DFT results

With PBEsol, we obtain for a phosphorus-for-oxygen substitution (6-fold site) in La₂CuO₄ (lanthanum cuprate) in Cmce (substituted fraction x = 1/16) a substitution energy of 4.5 eV.
With r2SCAN+SOC, we obtain for a hafnium-for-zirconium substitution (next to 2 N and 2 O) in Zr₈N₃O₂ in C2/m (substituted fraction x = 1/16) (remark: doubtful: it includes the strain energy of another functional's geometry) a substitution energy of 0.2 eV.